At the r2SCAN level, Hg2Cd2S2TeSe [Cm] (Cm order) shows an energy relative to the R3m ordering of -14.44 meV atom⁻¹.

At the HSE06 level, CdZn3Se3Te [Ima2] shows an energy relative to the R3m ordering of 2.860 meV atom⁻¹.

According to SevenNet-l3i5 (machine-learned potential), TaTi3V6W2 [R-3m] (ordered, space group R-3m, 12% unlike pairs) has an energy relative to the R3m ordering of -4.773 meV atom⁻¹.

At the r²SCAN+D3(BJ) level, Bi3InS6 [R-3m] (ordered, space group R-3m, 0% unlike pairs) shows an energy relative to the R3m ordering of 6.453 meV atom⁻¹.

According to LDA, Mo3WSe8 [Pm] (remark: doubtful: it includes the strain energy of another functional's geometry) has an energy relative to the R3m ordering of 0.356 meV atom⁻¹.

At the PBEsol level, RaSrSTe [P21/m] (Pm order with 50% unlike pairs) shows an energy relative to the R3m ordering of -2.844 meV atom⁻¹.

According to PET-OMat-S (machine-learned potential), Ca3Cu7MgZn [R-3m] (ordered, space group R-3m, 0% unlike pairs) has an energy relative to the R3m ordering of 5.773 meV atom⁻¹.

According to PBEsol, Ga3AlN3P [R3m] (ordered, space group Cm, 50% unlike pairs) has an energy relative to the R3m ordering of 0.001 meV atom⁻¹.